## intermetallic TiMo (space group Cmmm)
DFT-PBEsol results
density of states within about 0.2 eV of the Fermi energy: 1.164 states/eV per atom
⟨v_F⟩: 4.559 10⁵ m/s
G_Hill: 45.84 GPa
Young's modulus E in the Hill approximation: 127.3 GPa
Poisson's ratio (Voigt–Reuss–Hill average): 0.388
isotropic aggregate V_P: 5.686 km s⁻¹

## AlGa₃PSb₃ (space group R3m)
mBEEF results
density of states within about 0.2 eV of the Fermi energy: 0.031 states/eV per atom

## rock-salt columbium carbide
DFT-r2SCAN results
density of states within about 0.2 eV of the Fermi energy: 0.352 states/eV per atom
⟨v_F⟩: 8.438 10⁵ m/s

## HgPbSeTe (space group P3m1), at the lattice parameters of CdHgSeTe
DFT (LDA) results
density of states within about 0.2 eV of the Fermi energy: 0.089 states/eV per atom

## magnesium lutetium nickel phosphide (MgLuNi₂P₂) (space group P3̄m1)
DFT-PBEsol results
density of states within about 0.2 eV of the Fermi energy: 0.419 states/eV per atom
Drude plasma energy ħω_p averaged over directions: 4.210 eV
unscreened plasma energy in the basal plane: 4.963 eV
unscreened plasma frequency along c: 1.982 eV
product of resistivity and electron mean free path, averaged over directions: 15.95 10⁻¹⁶ Ω m²
basal-plane resistivity scaling figure of merit (ρ_0λ): 12.14 10⁻¹⁶ Ω m²

## Ta4VN5 (space group P-6m2)
vdW-DF-cx results
density of states within about 0.2 eV of the Fermi energy: 0.057 states/eV per atom

## intermetallic MgAu₂Sn (space group Pm)
DFT-HSE06 results
density of states within about 0.2 eV of the Fermi energy: 0.281 states/eV per atom
⟨v_F⟩: 9.850 10⁵ m/s

## barium gold silicide (BaAuSi) (space group P6₃/mmc)
DFT-PBEsol results
density of states within about 0.2 eV of the Fermi energy: 0.715 states/eV per atom
G_Hill: 24.56 GPa
Young's modulus E in the Hill approximation: 65.18 GPa
elastic tensor component C11: 109.3 GPa
elastic tensor component C12: 64.21 GPa
elastic tensor component C13: 37.08 GPa

## WV (space group Fd-3m)
DFT-PBEsol results
density of states within about 0.2 eV of the Fermi energy: 0.878 states/eV per atom
Drude plasma energy ħω_p averaged over directions: 7.399 eV
product of resistivity and electron mean free path, averaged over directions: 5.824 10⁻¹⁶ Ω m²

## intermetallic Y₃Ir₂CuAl₃ (space group P6̄2m), at the lattice parameters of Y₃Ni₂CuAl₃
HISS results
density of states within about 0.2 eV of the Fermi energy: 0.407 states/eV per atom

## AlB2-type HfB2 (space group P6/mmm), +2% uniaxial strain along [1-100], other dimensions held
DFT-r2SCAN results
density of states within about 0.2 eV of the Fermi energy: 0.093 states/eV per atom
elastic strain energy: 7.336 meV/atom
uniaxial stress (tension positive): 11.60 GPa

## YSc3 (space group P63/mmc)
r2SCAN+SOC results
density of states within about 0.2 eV of the Fermi energy: 1.934 states/eV per atom

## intermetallic Pt₃Cu (space group I4/mmm)
DFT-HSE06 results
density of states within about 0.2 eV of the Fermi energy: 0.925 states/eV per atom
⟨v_F⟩: 3.217 10⁵ m/s

## intermetallic Nb₅In (space group P4/mmm), +3.6% biaxial strain parallel to (001), zero out-of-plane strain
TM results
density of states within about 0.2 eV of the Fermi energy: 0.824 states/eV per atom
elastic strain energy: 48.59 meV/atom
mean in-plane normal stress in the tension-positive convention: 11.65 GPa

## calcium manganese arsenide (CaMn₂As₂) (space group P3̄m1)
DFT (LDA) results
remark: not the ground state
density of states within about 0.2 eV of the Fermi energy: 1.435 states/eV per atom
DOS spin polarization near E_F: -34.47 %
largest single-site spin moment (m_max): 3.615 μB

## MgCu2Zn (space group Fm-3m), on the lattice of MgAg2Zn
DFT-PBEsol results
density of states within about 0.2 eV of the Fermi energy: 0.295 states/eV per atom
⟨v_F⟩: 11.82 10⁵ m/s
G_Hill: 9.49 GPa
Young's modulus E in the Hill approximation: 26.22 GPa
elastic tensor component C11: 44.62 GPa
elastic tensor component C12: 33.18 GPa

## intermetallic Ta₂CrRu (space group Fm3̄m), at the lattice parameters of Ta₂WRu
rMS-RPBEl results
density of states within about 0.2 eV of the Fermi energy: 0.269 states/eV per atom
⟨v_F⟩: 4.500 10⁵ m/s
largest single-site spin moment (m_max): 0.000 μB

## ordered CuS₀.₅Te₀.₅ (space group R3m)
r2SCAN+SOC results
density of states within about 0.2 eV of the Fermi energy: 0.708 states/eV per atom

## niobium tungsten vanadium carbide (NbWVC₃) (space group Cm)
HSEsol results
density of states within about 0.2 eV of the Fermi energy: 0.379 states/eV per atom

## Au2SnInSb (space group P3m1)
DFT-HSE06 results
remark: doubtful: it relaxed to a cell whose proportions differ from the given one's by over 8%
density of states within about 0.2 eV of the Fermi energy: 0.323 states/eV per atom

## Sc₂CH₂ (space group P3̄m1), +1% biaxial strain parallel to (0001), zero out-of-plane strain
r2SCAN+rVV10 results
density of states within about 0.2 eV of the Fermi energy: 0.119 states/eV per atom
elastic strain energy: 2.175 meV/atom
mean in-plane normal stress in the tension-positive convention: 3.187 GPa

## NbPt (space group P4/mmm)
DFT-PBEsol results
density of states within about 0.2 eV of the Fermi energy: 0.578 states/eV per atom
⟨v_F⟩: 6.292 10⁵ m/s
G_Hill: 127.6 GPa
Young's modulus E in the Hill approximation: 328.4 GPa
elastic tensor component C11: 470.9 GPa
elastic tensor component C12: 95.98 GPa

## intermetallic LiGaSn (space group Fmmm)
BLYP results
density of states within about 0.2 eV of the Fermi energy: 0.268 states/eV per atom

## intermetallic PtAu₄ (space group I4/m), +1.5% equibiaxial strain in (100)
DFT (LDA) results
density of states within about 0.2 eV of the Fermi energy: 0.323 states/eV per atom
elastic strain energy: 2.519 meV/atom
mean in-plane normal stress in the tension-positive convention: 1.577 GPa